HfTaNbAu in F-43m | DFT-HSE06 (remark: without LO-TO splitting) | highest zone-center phonon 200 cm⁻¹
Cd$_2$CoNi in #123 | PBEsol+DMFT | largest lasting moment of a d shell in the paramagnet 0.599 μB | largest instantaneous moment of a d shell 1.454 μB | mass enhancement of the quasiparticles 2.085